DyBi2O4Cl (P4/mmm)
functional: r²SCAN
mean phonon frequency (Dy): 130 cm-1
mean phonon frequency (Bi): 116 cm-1
mean phonon frequency (O): 399 cm-1
mean phonon frequency (Cl): 117 cm-1

Ba2BiInS5 (Cmc21)
functional: r2SCAN+rVV10
mean phonon frequency (Ba): 87 cm-1
mean phonon frequency (Bi): 81 cm-1
mean phonon frequency (In): 123 cm-1
mean phonon frequency (S): 207 cm-1

Mg₂SnGeP₄ (I4̄, #82)
functional: r²SCAN
mean phonon frequency (Mg): 247 cm-1
mean phonon frequency (Sn): 136 cm-1
mean phonon frequency (Ge): 191 cm-1
mean phonon frequency (P): 281 cm-1

Sr2CaP4 (Fdd2)
functional: r2SCAN+rVV10
mean phonon frequency (Sr): 122 cm-1
mean phonon frequency (Ca): 160 cm-1
mean phonon frequency (P): 240 cm-1